Co1 Sn8 (P-62m) by r²SCAN -> unit-cell parameter a 8.062 angstrom, c 4.032 angstrom, ρ 7.379 g/cm³, mean nearest-neighbor separation 2.852 angstrom, shortest interatomic distance d_min 2.727 angstrom
ordered Sn0.25Ge0.3125Si0.4375 (Cm), Si-site C (C_Si) (site 1 of 7), 1 in every 14 substituted by r²SCAN -> DOS within ~0.4 eV of EF 0.071 states/eV per atom